First-principles data

bare W(110) slab, surface W atom (bonded to 10 W, and to C and Co of the adsorbate; level with the adsorbate-free surface's top heavy atom) beside the adsorbed product of the step CCTBA → CO* + C11H10Co2O5* (CCTBA dissociates at its Co-C bond), surface coverage 0.88 nm⁻² / r²SCAN on r²SCAN+rVV10 geometries (remark: the product may have lower forms) / atoms-in-molecules (AIM) charge on W in the ground state: 0.33 e / final-state partial charge on W from Bader analysis, including the charge of the core hole: -0.30 e